Simulation summary

| Crystal | Symmetry | Case | Functional | Energy of defect formation with the Fermi level at the gap centre [eV] |
|---|---|---|---|---|
| BaSe2 | C2/c | F on Se's site, in the growth that favours it most | r²SCAN+rVV10 with HSE06 band edges | 1.14 |